Calculated properties

Task: estimate the PBE result for the neutral V_Mo defect (site 2 of 2) in hexagonal MoN [P63/mmc] (32-atom supercell).
Answer: mean outward shift of the defect site's first shell of neighbours 0.007 Å and largest shift of a host atom 0.093 Å

Task: estimate the PBE result for the neutral V_Ga defect in ZnGa2O4 spinel (28-atom supercell).
Answer: mean outward shift of the defect site's first shell of neighbours 0.184 Å and largest shift of a host atom 0.202 Å

Task: estimate the PBEsol result for the neutral Au_Cd defect in trigonal AuCdSn2 [P-3m1] (36-atom supercell).
Answer: mean outward shift of the defect site's first shell of neighbours -0.083 Å and largest shift of a host atom 0.132 Å

Task: estimate the PBE result for the neutral V_Ga defect (site 1 of 5) in trigonal Ga5AlP6 [P3m1] (48-atom supercell).
Answer: mean outward shift of the defect site's first shell of neighbours -0.067 Å and largest shift of a host atom 0.085 Å

Q: What does PBEsol give for the neutral V_B defect in trigonal Ti4BNS2 [P-3m1] (32-atom supercell)?
A: The mean outward shift of the defect site's first shell of neighbours is 0.038 Å and the largest shift of a host atom is 0.038 Å.

Task: estimate the rev-vdW-DF2 result for the neutral V_Re defect in tetragonal ReNCl4 [I4] (24-atom supercell).
Answer: mean outward shift of the defect site's first shell of neighbours -0.996 Å and largest shift of a host atom 1.370 Å

Task: estimate the PBEsol result for the neutral V_O defect (site 2 of 2) in rhombohedral InFe3O6 [R3] (40-atom supercell).
Answer: mean outward shift of the defect site's first shell of neighbours -0.003 Å and largest shift of a host atom 0.200 Å

Task: estimate the PBE result for the neutral V_Si defect (next to 9 Si, 2 Ta and 3 Ti) in orthorhombic TiTaSi4 [F222] (36-atom supercell).
Answer: mean outward shift of the defect site's first shell of neighbours -0.043 Å and largest shift of a host atom 0.138 Å

Task: estimate the PBE result for a neutral C-on-Si antisite in Si4C3Ge [I-42m] (32-atom cell).
Answer: mean outward shift of the defect site's first shell of neighbours -0.236 Å and largest shift of a host atom 0.237 Å

Task: estimate the PBE result for the neutral Bi_Tl defect in rhombohedral TlBiS2 [R-3m] (28-atom supercell).
Answer: mean outward shift of the defect site's first shell of neighbours -0.233 Å and largest shift of a host atom 0.246 Å

Task: estimate the PBE+D3(BJ) result for the neutral V_Mo defect (next to 6 Se) in trigonal ordered MoS0.5Se1.5 [P3m1] (24-atom supercell at -1% (0001) epitaxial strain).
Answer: mean outward shift of the defect site's first shell of neighbours -0.090 Å and largest shift of a host atom 0.098 Å

Task: estimate the PBEsol result for a neutral Y-on-La antisite in LaYAl2O6 [R32] (40-atom cell).
Answer: mean outward shift of the defect site's first shell of neighbours -0.104 Å and largest shift of a host atom 0.104 Å

Q: What does LDA give for the neutral V_O defect (next to 4 Y) in pyrochlore Y2Ru2O7 (44-atom supercell)?
A: The mean outward shift of the defect site's first shell of neighbours is 0.063 Å and the largest shift of a host atom is 0.173 Å.

Task: estimate the r²SCAN result for the neutral V_Al defect (next to 2 As and 2 Sb) in monoclinic GaAl4As3Sb2 [Cm] (30-atom supercell).
Answer: mean outward shift of the defect site's first shell of neighbours -0.252 Å and largest shift of a host atom 0.445 Å

Q: What does PBEsol give for a neutral N vacancy in willemite-II Si3N4 [I-43d] (28-atom cell)?
A: The mean outward shift of the defect site's first shell of neighbours is -0.063 Å and the largest shift of a host atom is 0.078 Å.

Task: estimate the PBE result for the neutral V_Sb defect in orthorhombic Ag3Sb [Pmm2] (32-atom supercell).
Answer: mean outward shift of the defect site's first shell of neighbours -0.092 Å and largest shift of a host atom 0.336 Å

Q: What does r²SCAN give for the neutral Zr_Nb defect in orthorhombic ZrTiNbN3 [Imm2] (30-atom supercell)?
A: The mean outward shift of the defect site's first shell of neighbours is -0.004 Å and the largest shift of a host atom is 0.101 Å.

Q: What does PBEsol give for the neutral V_O defect in tetragonal Bi2O2Se [I4/mmm] (25-atom supercell)?
A: The mean outward shift of the defect site's first shell of neighbours is -0.032 Å and the largest shift of a host atom is 0.036 Å.

Task: estimate the PBEsol result for the neutral V_Sc defect in rhombohedral Y2Sc2AlN5 [R-3m] (30-atom supercell).
Answer: mean outward shift of the defect site's first shell of neighbours 0.164 Å and largest shift of a host atom 0.168 Å

Task: estimate the PBEsol result for a neutral Si-on-Ge antisite (site 5 of 7) in Ge7Si [P3m1] (32-atom cell).
Answer: mean outward shift of the defect site's first shell of neighbours -0.036 Å and largest shift of a host atom 0.046 Å

Q: What does PBEsol give for the neutral V_Fe defect (site 1 of 3) in monoclinic MgHfRe2Fe2 [Pm] (36-atom supercell)?
A: The mean outward shift of the defect site's first shell of neighbours is -0.033 Å and the largest shift of a host atom is 0.078 Å.

Task: estimate the PBE result for the neutral V_Te defect in tetragonal Ba2CuO2Te [P4/mmm] (24-atom supercell).
Answer: mean outward shift of the defect site's first shell of neighbours 0.002 Å and largest shift of a host atom 0.104 Å

Task: estimate the PBE result for the neutral Sb_P defect in trigonal In3PSb2 [P3m1] (24-atom supercell).
Answer: mean outward shift of the defect site's first shell of neighbours 0.178 Å and largest shift of a host atom 0.237 Å

Q: What does PBE give for the neutral Fe_Ni defect in tetragonal FeNi4 [I4/m] (30-atom supercell)?
A: The mean outward shift of the defect site's first shell of neighbours is 0.004 Å and the largest shift of a host atom is 0.053 Å.

Task: estimate the PBEsol result for the neutral V_As defect in rhombohedral ordered AlP0.5As0.5 [R3m] (28-atom supercell).
Answer: mean outward shift of the defect site's first shell of neighbours -0.284 Å and largest shift of a host atom 0.376 Å

Q: What does PBE give for a neutral O vacancy in Si2N2O [Cmc21] (30-atom cell)?
A: The mean outward shift of the defect site's first shell of neighbours is -0.241 Å and the largest shift of a host atom is 0.253 Å.

Task: estimate the PBE result for the neutral V_Ni defect in cubic Ni [Fm-3m] (27-atom supercell).
Answer: mean outward shift of the defect site's first shell of neighbours -0.027 Å and largest shift of a host atom 0.027 Å

Q: What does r²SCAN give for the neutral V_In defect in trigonal In2GaTe3 [P-3m1] (24-atom supercell)?
A: The mean outward shift of the defect site's first shell of neighbours is 0.065 Å and the largest shift of a host atom is 0.169 Å.

Task: estimate the PBE+D3(BJ) result for the neutral V_S defect (site 1 of 3) in trigonal NbMo2S3Se3 [P3m1] (36-atom supercell).
Answer: mean outward shift of the defect site's first shell of neighbours 0.038 Å and largest shift of a host atom 0.043 Å

Task: estimate the r²SCAN result for the neutral V_Na defect in tetragonal NaCuSe [P4/nmm] (24-atom supercell).
Answer: mean outward shift of the defect site's first shell of neighbours -0.039 Å and largest shift of a host atom 0.102 Å

Q: What does r²SCAN give for the neutral V_O defect in spinel Na2MoO4 (28-atom supercell)?
A: The mean outward shift of the defect site's first shell of neighbours is 0.326 Å and the largest shift of a host atom is 0.327 Å.

Q: What does LDA give for the neutral V_O defect (site 1 of 3) in orthorhombic ordered Sn0.75Ge0.25O2 [Immm] (24-atom supercell)?
A: The mean outward shift of the defect site's first shell of neighbours is -0.093 Å and the largest shift of a host atom is 0.231 Å.